SevenNet-0 (machine-learned potential) predicts that the Ba-Co-Ag-In compound BaCoAgIn2 [I4mm, #107] has an elastic constant C44 of 16.50 GPa, a Poisson's ratio (Hill average) of 0.365, a longitudinal speed of sound in a polycrystal of 3.036 km/s, a transverse speed of sound in a polycrystal of 1.401 km/s and an elastic Debye temperature of 159.6 K. r2SCAN+rVV10+SOC predicts that Ca1 Cd1 F1 P1 [P4/nmm, #129] has an elastic constant C33 of 88.36 GPa, an elastic constant C44 of 23.85 GPa, a Poisson's ratio (Hill average) of 0.302, a longitudinal speed of sound in a polycrystal of 4.779 km/s, a transverse speed of sound in a polycrystal of 2.547 km/s and an elastic Debye temperature of 322.4 K. GGA-PBEsol gives Cd2 Hg2 S1 Te3 [Pm, #6] (remark: doubtful) a shear modulus (Hill average) of 13.91 GPa, a Young's modulus (Hill average) of 37.82 GPa, a Poisson's ratio (Hill average) of 0.359, a longitudinal speed of sound in a polycrystal of 3.058 km/s, a transverse speed of sound in a polycrystal of 1.434 km/s and an elastic Debye temperature of 151.5 K. revPBE+D3(BJ) predicts that Ge1 O2 S2 Si1 [C2, #5] (+1.5% shear strain between [010] and [100]) has a computed band gap of 2.35 eV. GGA-PBEsol gives Cr3 Li2 O8 Te1 [R-3m, #166] (+0.75% biaxial strain in the (10-10) plane) a volume of 10.9 Å³ per atom. GGA-PBE predicts that the W-Ru compound WRu [R-3m, #166] has a volume of 15.1 Å³ per atom. PET-OMat-S (machine-learned potential) predicts that Ge3 Si2 Sn1 [I-4m2, #119] (-0.75% biaxial strain in the (001) plane) has an energy relative to the unstrained cell of 0.894 meV/atom and a mean in-plane stress, positive in tension of -0.790 GPa. DFT-LDA predicts that In5AlAs6 [P3m1] (-0.75% biaxial strain in the (0001) plane) has a volume of 26.4 Å³ per atom.